Ni4Al (space group C2/m), Pb substituting for Al, 1 in 6 by r²SCAN+rVV10 => density of states within about 0.4 eV of the Fermi energy 1.271 states/eV per atom
1T-TiS2, point defect Nb_Ti, 1/9 substitution by r²SCAN+D3(BJ)-ATM => calculated energy of the lowest unoccupied state relative to the highest occupied state 0.000 eV
monoclinic ZrO2 (110), 7.3 Å slab by GGA-PBEsol => CBM depth below vacuum 2.28 eV [expt.: ZrO2 (phase not stated): electron affinity = 2.5 eV]
cinnabar-type CdTe (space group P3121) by r²SCAN0 => calculated largest gap near EF 1.815 eV, calculated energy of the lowest unoccupied state relative to the highest occupied state 1.815 eV [expt.: CdTe (F-43m): band gap = 1.5 eV (bulk)]
SrHfPt (space group P4/nmm), (100) surface, 11.7 Å film by r²SCAN => density of states within about 0.2 eV of the Fermi energy 1.142 states/eV per atom
rhombohedral Zn2Hg2CdSe5 (11-20) (space group No. 160), 8.4 Å slab by HISS => VBM depth below vacuum 6.39 eV
tetragonal NbTaTi (100) (space group No. 107), 4.9 Å slab by MGGAC => WF 3.60 eV
tetragonal Cu2La4O (100) (space group No. 139), 4.9 Å slab by r²SCAN+rVV10 => WF 2.63 eV
Zn3Pt, (100) film, around 8 angstroms thick, outermost platinum swapped out for cobalt by HSE (remark: doubtful) => WF 3.97 eV
monoclinic CuCa2Ge2 (space group No. 12) by PET-OMAD-S (machine-learned potential) (remark: without LO-TO splitting) => top zone-centre optical mode 234 cm-1
rhombohedral Zn2Ir3 (space group No. 166) by PET-OMAD-S (machine-learned potential) => polycrystalline shear modulus in the Voigt-Reuss-Hill approximation 109.6 GPa, polycrystalline Young's modulus (Hill) 286.7 GPa, c11 441.9 GPa, c12 154.6 GPa, c13 152.9 GPa, c33 433.0 GPa
MoWS3Se, sheet by r²SCAN (remark: doubtful) => VBM depth below vacuum 5.65 eV
monoclinic Hg2Cd2S3Se (space group No. 6), point defect I_Se, 1/4 substitution by HSE (remark: doubtful) => substitutional energy 0.76 eV
In3Ga2As2Sb3 (space group R3m), (11-20) surface, 4.4 Å film by HISS => CBM depth below vacuum 3.55 eV
monoclinic Cr5CsS8 (space group No. 12), point defect V_Cr^0 (site 3 of 3), 28-site supercell by HSE (remark: not the ground state; doubtful: a reported test of magnetic order or of stability may not show what is said of it) => total spin moment per cell 24 Bohr magnetons, largest local magnetic moment (spin contribution) 2.952 Bohr magnetons
tetragonal Ag5ZrSc4 (110) (space group No. 123), 7.1 Å slab by HSE => calculated electronic band gap 0.00 eV
NbAu2 (space group P6/mmm), (11-20) surface, 11.6 Å film by HISS => WF 5.10 eV
3R-InSe, sheet, 3 layers thick by rVV10 => conduction-band effective mass 0.13 m₀
rhombohedral ScInO3 (11-20) (space group No. 160), 5.1 Å slab by GGA-PBEsol => specific surface energy 1.26 J m-2
rhombohedral Zr2Hf4C5 (space group No. 166), point defect Nb_Hf (site 1 of 2), 1/12 substitution by r²SCAN+SOC (remark: doubtful: it includes the strain energy of another functional's geometry) => substitutional energy 0.29 eV
hexagonal InTi2 (11-20) (space group No. 194), 4.7 Å slab by GGA-PBEsol => specific surface energy 1.64 J m-2
trigonal Sn3TaS7Se (space group No. 156), point defect V_S^0 (site 5 of 7), 36-atom supercell, referenced to the pure elements by rVV10 => formation energy 1.37 eV
MoInO4 (space group Cmmm), (010) surface, 10.2 Å film by vdW-DF-C09 => total magnetic moment per atom 0.13 μ_B/atom
rhombohedral Cu2AgNi (11-20) (space group No. 166), 3.9 Å slab by GGA-PBEsol => specific surface energy 1.69 J m-2
monoclinic Ta2Zn3O8 (space group No. 15), point defect Au_Zn (site 2 of 2), 1/6 substitution by GGA-PBEsol => total spin moment per cell 1 Bohr magnetons, largest local magnetic moment (spin contribution) 0.392 Bohr magnetons
La2Ni2Sn (space group P4/mbm) by GGA-PBEsol => density of states within about 0.2 eV of the Fermi energy 0.735 states/eV per atom, polycrystalline shear modulus in the Voigt-Reuss-Hill approximation 31.22 GPa, polycrystalline Young's modulus (Hill) 82.80 GPa, c11 107.5 GPa, c12 59.03 GPa, c13 68.40 GPa
MnZrGe, (001) film, approximately 14 Å thick, indexed in the ordered unit cell, with Hf on the outermost Zr sites by GGA-PBEsol => WF 3.60 eV
monoclinic ZnCu2GeS3Te (space group No. 8), point defect Mn_Cu, 1/8 substitution by r²SCAN => length of lattice vector a 7.819 Å, unit-cell parameter b 7.738 Å, c-axis lattice parameter 6.746 Å, average nearest-neighbor distance at the 4-coordinate dopant site 2.471 Å, ΔV/V (per-atom volumes) 2.144 %
cubic Fe2MnGe (space group No. 216) by PBEsol+SOC => density of states within about 0.2 eV of the Fermi energy 1.139 states/eV per atom, largest local magnetic moment (spin contribution) 2.306 Bohr magnetons, maximum magnitude of the site-projected orbital moment 0.051 Bohr magnetons
Cu3SbS4 (space group Pmn21), Cd substituting for Sb, 1 in 4 by r²SCAN+D3(BJ) (remark: doubtful: it includes the strain energy of another functional's geometry) => substitutional energy -0.41 eV
monoclinic Cd2K2STeSe (space group No. 8) by GGA-PBEsol => bulk modulus K 20 GPa
cubic Fe4Co8SiGe3 (space group No. 221) by PBEsol+DMFT => largest persistent d-electron local moment in the paramagnet 2.663 Bohr magnetons, largest equal-time local magnetic moment of any d shell 2.845 Bohr magnetons